DFT results

T2-MgAl2C2 in P-3m1, element: Al
functional: r²SCAN+rVV10
Vzz(Al): 2.50 10²¹ V/m²
asymmetry parameter of the electric field gradient at the aluminum site: 0.00
²⁷Al quadrupolar coupling constant: 8.86 MHz
highest zero-field quadrupole transition frequency of aluminum-27: 2.66 MHz